Crystal & Space group & System & Theory & Average volume per atom [Å^3/atom] \\
\hline
PdIr & R$\bar{3}$m, rhombohedral & (0001)-plane biaxial strain: -2.4% & PBE & 14 \\